Computed values

Zn2STe (space group R3m), (11-20) surface, 6.1 Å film
functional: revTPSS
remark: doubtful: it includes the strain energy of another functional's geometry
surface formation energy: 0.25 J/m^2

(110) WGeSi surface (space group I4mm, No. 107), slab thickness = 9.2 Å
functional: rev-vdW-DF2
surface formation energy: 2.16 J/m^2

stishovite (SiO2) (space group P42/mnm), (110) surface, 11.9 Å film
functional: r2SCAN
surface formation energy: 1.37 J/m^2
experiment: SiO2 (amorphous): mean surface energy 0.27 J/m² (surface enthalpy)

(11-20) HfMoCN surface (space group P3m1, No. 156), slab thickness = 4.5 Å
functional: r2SCAN
remark: doubtful: it includes the strain energy of another functional's geometry
surface formation energy: 2.80 J/m^2